First-principles data

LiTi₂B₆ (C2/m) by DFT-PBEsol → ΔEf -0.73 eV/atom
TiV2Tc2 (I4/mmm), (107) surface by DFT-r2SCAN → specific surface energy 3.07 J/m^2
K₇YIrTa₇O₂₄ (P1) by r2SCANh → calculated band gap Eg 2.10 eV
CaYSi₂Te₆ (11̄0) surface (P1̄) by r2SCAN+rVV10 → specific surface energy 0.29 J/m^2
YFe₃Co₂ (P6/mmm) by DFT-r2SCAN → calculated band gap Eg 0.00 eV
CsBeSbSiTe₂ (P222₁) by HSE06+D3 → magnetic moment 0.00 μB per atom
AgCu₃I₄ (Pmn2₁), point defect Hᵢ by the study of a defect (r2SCAN, against HSE06's band edges) → E_f(defect) at EF = (EV + EC)/2 for the most favorable chemical potentials 1.34 eV
CdPt3O6 (Cmmm) by DFT-r2SCAN → ρ 11.23 g/cc, formation energy with respect to competing phases -60 meV per atom, crystal binding energy relative to isolated atoms 4.35 eV/atom